- O₃SnZr [P4mm, #99]: DFT-r2SCAN mh* (harmonic average over directions) 0.544 m0
- NiPtSi2 [Pmn21]: BEEF-vdW formation energy -0.51 eV/atom
- SnYZn [P6₃/mmc, #194], biaxially strained by +0.5% in the (0001) plane: AM05 DOS within ~0.2 eV of EF 0.467 states/eV per atom
- AgCuO₄Se [I4̄, #82]: MACE-MPA-0 (machine-learned potential) (remark: doubtful: it relaxed to a cell whose proportions differ from the given one's by over 8%; without LO-TO splitting) highest phonon wavenumber at q = 0 (without LO–TO splitting) 644 cm-1
- Hg₃SeTe₂ [I4̄m2, #119], +3.6% shear, axes [100] and [001]: MS2 E_strain 2.596 meV/atom, σ_shear 0.723 GPa
- CrIr₆Ti [P6̄m2, #187]: DFT-PBEsol DOS within ~0.2 eV of EF 0.516 states/eV per atom, Hill-averaged shear modulus GH 199.6 GPa, Hill-averaged Young's modulus 501.8 GPa, C11 633.2 GPa, C12 198.0 GPa, C13 192.4 GPa
- C₂N₄Si [Pn3̄m, #224], biaxially strained by +1.2% in the (111) plane: DD-PBE0 photon energy at which the absorption coefficient reaches 10 μm⁻¹ 7.622 eV, reflectance (589 nm) 4.315 %, 589 nm refractive index 1.524, extinction coefficient k at 589 nm 0.000, 193 nm refractive index 1.810, extinction coefficient k at 193 nm 0.000
- Cu2BiSbS2H4 [Amm2]: DFT-r2SCAN V/N 16.5 Å³/atom
- Hf2CSe [P63/mmc]: DFT-PBEsol frequency of the lowest Γ-point optical mode (negative values denote imaginary frequencies) 74.79 cm-1
- HgNa₂S₂SnTe₂ [Fmm2, #42], +1.5% [001] uniaxial strain: DFT-PBEsol V/N 32.0 Å³/atom
- MoInO4 [Cmmm]: MS2 net spin moment 0.17 Bohr magnetons per atom
- Cu₃NiRh [Imm2, #44], in the CoNiCu₃ lattice: DFT-PBEsol DOS within ~0.2 eV of EF 0.897 states/eV per atom
- BeCu₃O₄ [P4̄3m, #215]: DFT-HSE06 (remark: without LO-TO splitting) highest phonon wavenumber at q = 0 (without LO–TO splitting) 737 cm-1
- BiInSn [Cm, #8]: PET-OMat-S (machine-learned potential) (remark: without LO-TO splitting) highest phonon wavenumber at q = 0 (without LO–TO splitting) 117 cm-1
- C₄H₆N₄O₃Se₂ [P1̄, #2], at a pressure of 3 GPa: rVV10 V/N 10.0 Å³/atom
- Pt₆SnTa [P4/mmm, #123], biaxially strained by -4.5% in the (001) plane: DFT-r2SCAN V/N 15.4 Å³/atom